| formula | space group | case | theory | remark | result |
|---|---|---|---|---|---|
| amorphous SiO2 | - | one CH4 molecule, at one cell's bottleneck, in a ring of 7 Si and 7 O atoms, centred 2.26 Å from the nearest atom of the undisturbed glass, closest contact H to O 2.13 Å | r2SCAN+rVV10 | not checked against measurements; a learned potential made the glass | gas permeation barrier, taken as the maximum insertion energy along the easiest path through the glass with respect to the free gas 1.43 eV; Ea for diffusion (highest transition state on the easiest route through the glass vs. the most stable site) 1.69 eV; ΔE_ZPE for the barrier to permeation 0.15 eV |
| reduced-density amorphous InGaZnO₄ (ρ = 5.53 g cm⁻³) | - | Zn atom (bonded to 4 O at 1.88 to 2.07 Å), defect-free quenched configuration #4 | LAK on r2SCAN geometries | such values missed their lab check; a learned potential made the glass | C_Q(⁶⁷Zn) 28.7 MHz |
| ruthenium metal (Ru) | P6₃/mmc, no. 194 | substitutional Pd on the Ru site at the maximum of the generalized stacking fault energy (GSFE) curve for 1/3[11̄00] slip on the (0001) plane | RPBE on r2SCAN geometries | not checked against measurements; the reference site may not be converged | ΔE_seg (site adjacent to the fault plane, nearest position, negative = segregation favored) -0.437 eV |
| rutile-type TiO₂ with 1 Ge substituted for Ti per 8 formula units | - | (110) film at +2% biaxial strain, space group Cm, the ideal rutile cell's axes a ≤ b | GGA-PBEsol | not checked against measurements; for one orientation of the dopants | a 4.592 Å; length of lattice vector b 4.592 Å; unit cell parameter c 2.995 Å; unit-cell volume per formula unit (V/Z) 31.57 Å³; maximum deviation of the cell angles from 90° 1.6 deg |